DFT results

ScRu2Al (P4/mmm), (001) surface | r2SCAN meta-GGA | surface energy σ: 2.24 J/m^2
Cu2GeSeS2 (Imm2) | HSE06 hybrid DFT | lattice contribution to the a-axis thermal conductivity at 300 K (HSE06 + BTE): 4.20 W/(m·K) | bb component of the lattice thermal conductivity tensor at 300 K (BTE with HSE06 force constants): 3.38 W/(m·K) | c-axis lattice thermal conductivity at 300 K from the Boltzmann transport equation with HSE06: 2.96 W/(m·K) | mean free path above which phonons carry half of the heat at 300 K (Boltzmann transport, HSE06): 98.3 nm | isotopically pure mean κ_L at 300 K (HSE06, BTE): 3.54 W/(m·K) | four-phonon scattering rate normalized to the total rate for heat-carrying phonons at 300 K (BTE at the HSE06 level): 16.6 %
Pd5SnTe2 (Pbam) | r2SCAN, for the best-conducting or the mean polarisation (remark: above a zero of ε1 at 2.66 eV that is too damped to count) | lowest plasmon excitation energy (polarization-averaged or polarized along the best-conducting direction): 15.90 eV
LiZn2InTe4 (I-42m), (101) surface plane | r2SCAN+rVV10 | surface energy σ: 0.48 J/m^2